Computed values

| crystal | symmetry | system | theory | theoretical band gap [eV] |
|---|---|---|---|---|
| ordered Na0.5Li0.5NbO2 | #164 | superlattice period 1 + 1 | GGA-PBEsol | 1.56 |